Computed values

| Formula | Symmetry | System | Functional | Remark | Result |
|---|---|---|---|---|---|
| reaction RuCp2* + H* → Ru(Cp)* + CpH* on Ru(0001) precovered with 10.1 H per nm² | - | 1.59 nm² surface supercell | harmonic transition-state theory on rev-vdW-DF2 | this method missed its lab check on clean surfaces' barriers; the search may have missed a lower arrangement of the layer; the path may rise further; only an estimate, as no saddle converged; may be too fast, as any rise to the separated fragments isn't counted | lg(k_f/s⁻¹) at 200 °C, site-normalised, unit coverages -5.8; lg(k_f/s⁻¹) at 300 °C, site-normalised, unit coverages -2.4; lg(k_f/s⁻¹) at 400 °C, site-normalised, unit coverages -0.1 |
| a-InGaZnO4 cooled at a rate of 270 × 10¹² K/s | - | In atom (with a share of the trapped electrons; neighbours O at 2.13 and 2.27 Å; H at 2.34 Å; nearest metal Zn at 2.58 Å; 2.34 Å from the defect) at an O vacancy holding one H (charge -1; as H on metal; the missing O was bonded to 2 In and 2 Zn; nearest metals Zn at 1.7 Å, Zn at 1.9 Å, In at 2.7 Å, In at 2.7 Å and Ga at 3.2 Å) | r²SCAN | such values missed their lab check, which had only other elements; a learned potential made the glass; metals trap two of the electrons, and in HSE06 such forms are almost never as stable as charge +1; includes a lasting rearrangement of the glass | ¹¹⁵In NMR quadrupolar coupling parameter C_Q -566 MHz; asymmetry parameter η of the electric field gradient tensor 0.39 |
| Ru-doped Σ13 (510)[001] symmetric tilt grain boundary in bcc Mo | - | substitutional at a Mo site 1.3 Å from the GB plane, one solute per 0.76 nm² | r²SCAN | this method missed its lab check | energy change on moving the solute from a substitutional site in bulk Mo to the segregation site -0.91 eV |
| amorphous In2O3 | - | In atom (bonded to 5 O at 2.04 to 2.21 Å), defect-free, quenched sample 2 | HSE06 on r²SCAN geometries | such values missed their lab check, which had only other elements; a learned potential made the glass | ¹¹⁵In NMR quadrupolar coupling parameter C_Q -81 MHz |
| Pt(111) (clean surface) | - | reaction RuCp2 → Ru(C5H5)* + C5H5* (RuCp2 = bis(cyclopentadienyl)ruthenium), 1.07 nm² surface unit cell | optB88-vdW//r²SCAN+rVV10 | r2SCAN+rVV10 missed its lab check on barriers; a higher saddle may lie on the way; crowded by its periodic images; its electronic state is in doubt; the adsorbed molecule has a nearly broken bond | activation energy from the adsorbed state 0.18 eV |
| amorphous Si3N4 with 4.3×10¹⁴ cm⁻² NH2 and 4.3×10¹⁴ cm⁻² NH | - | reaction [C4H10N]H* + Ru(EtCp)2 → [C4H10N]Ru(EtCp)* + EtCpH (Ru(EtCp)2 = bis(ethylcyclopentadienyl)ruthenium) at a full inhibitor layer of butylamine (bound by BuNH2 → C4H11N*; 1.7 per nm²), 1.16 nm² surface unit cell | optB88-vdW//r²SCAN+rVV10 | not checked against measurements; its edge-sharing tetrahedra may be unusually reactive; one patch of a glass that a learned potential made; other bonds change too; the slab has a lower form | reaction energy between isolated reactants and isolated products 0.71 eV |
| rutile SnO2 | P42/mnm | Ge on Sn's site, neutral, 1e20 defects/cm³ | r²SCAN + T-matrix and Boltzmann transport | this method missed its lab check | average phonon-defect relaxation rate 1/τ at 1.5 THz, mass mismatch only 0.12 ns⁻¹; average phonon-defect relaxation rate 1/τ at 2 THz, mass mismatch only 0.41 ns⁻¹; average phonon-defect relaxation rate 1/τ at 3 THz, mass mismatch only 2.9 ns⁻¹; average phonon-defect relaxation rate 1/τ at 4 THz, mass mismatch only 16 ns⁻¹; average phonon-defect relaxation rate 1/τ at 6 THz, mass mismatch only 28 ns⁻¹; average phonon-defect relaxation rate 1/τ at 8 THz, mass mismatch only 21 ns⁻¹ |
| argon–rhodium neutral-atom pair in isolation | - | state: lowest found, energy reference: free atoms | scalar-relativistic MP2 | not checked against measurements; less sure, as one determinant describes the pair poorly | pair interaction energy at an interatomic distance of 2.4 Å -0.217 eV |